Task: estimate the GGA-PBEsol result for AgBiCl6Cs2 double perovskite [Fm-3m, cubic] (pressurized to 4 GPa).
Answer: direction-averaged hole mass mh (harmonic mean) 0.330 mₑ

Q: What does TASK give for ordered Sc0.5Ga0.5N [R-3m, rhombohedral] (pressurized to 8 GPa)?
A: The direction-averaged hole mass mh (harmonic mean) is 0.733 mₑ.

Task: estimate the GGA-PBE result for ordered Sc0.5Al0.5N [P-4m2, tetragonal] (-0.75% (100) biaxial strain).
Answer: direction-averaged hole mass mh (harmonic mean) 1.946 mₑ, total energy per atom referenced to zero strain 1.413 meV/atom and average in-plane stress (tensile positive) -2.405 GPa

Q: What does AM05+SOC give for CdTe (-0.5% (110) biaxial strain)?
A: The direction-averaged hole mass mh (harmonic mean) is 0.095 mₑ, the total energy per atom referenced to zero strain is 0.374 meV/atom and the average in-plane stress (tensile positive) is -0.325 GPa.
Experimentally, unstrained CdTe (F-43m) has a hole mass of 0.63 m_e.

Task: estimate the GGA-PBEsol result for InI [Cmcm].
Answer: direction-averaged hole mass mh (harmonic mean) 0.189 mₑ, Voigt–Reuss–Hill shear modulus 11.09 GPa, Hill-averaged Young's modulus 28.32 GPa, Hill-averaged Poisson ratio 0.276 and longitudinal acoustic velocity (polycrystalline average) 2.489 km s⁻¹

Task: estimate the GGA-PBE result for ordered NaBr0.5Cl0.5 [P4/mmm, tetragonal].
Answer: direction-averaged hole mass mh (harmonic mean) 1.181 mₑ, Voigt–Reuss–Hill shear modulus 12.46 GPa, Hill-averaged Young's modulus 31.26 GPa, max. Γ phonon freq. (computed cell) 167.3 cm^-1, mixing energy relative to NaCl and NaBr in the Fm-3m structure 11.23 meV/atom and Hill-averaged Poisson ratio 0.254

Q: What does GGA-PBEsol give for cubic Li2S?
A: The direction-averaged hole mass mh (harmonic mean) is 0.697 mₑ, the Voigt–Reuss–Hill shear modulus is 33.71 GPa, the Hill-averaged Young's modulus is 80.06 GPa, the stiffness matrix element C11 is 86.54 GPa, the stiffness matrix element C12 is 20.77 GPa and the stiffness matrix element C44 is 34.27 GPa.

Q: What does LDA give for fluorite CdF2?
A: The direction-averaged hole mass mh (harmonic mean) is 2.809 mₑ.

Q: What does GGA-PBEsol give for β-SrCN2 [R-3m] (-1.6% biaxial strain in the (0001) plane)?
A: The direction-averaged hole mass mh (harmonic mean) is 0.845 mₑ, the total energy per atom referenced to zero strain is 2.682 meV/atom and the average in-plane stress (tensile positive) is -1.489 GPa.

Task: estimate the mBJ result for cristobalite-like BO4P (pressurized to 1.5 GPa) (remark: doubtful).
Answer: direction-averaged hole mass mh (harmonic mean) 5.138 mₑ

Task: estimate the GGA-PBE result for rutile SnO2 [P42/mnm] (+1.5% biaxial strain in the (001) plane).
Answer: direction-averaged hole mass mh (harmonic mean) 1.493 mₑ

Task: estimate the GGA-PBE result for c-BP (pressurized to 8 GPa).
Answer: direction-averaged hole mass mh (harmonic mean) 0.282 mₑ

Q: What does GGA-PBEsol give for ordered Ga0.5Al0.5N [P3m1, trigonal]?
A: The direction-averaged hole mass mh (harmonic mean) is 0.677 mₑ.

Task: estimate the TASK result for B3 BeTe (under uniaxial strain of +0.5% in the [111] direction).
Answer: direction-averaged hole mass mh (harmonic mean) 0.286 mₑ

Q: What does vdW-DF2 give for cubic MgO6Pb2W (remark: doubtful)?
A: The direction-averaged hole mass mh (harmonic mean) is 1.883 mₑ.

Task: estimate the GLLB-SC result for CaMg2Sb2 [P-3m1, trigonal] (pressurized to 3 GPa).
Answer: direction-averaged hole mass mh (harmonic mean) 0.257 mₑ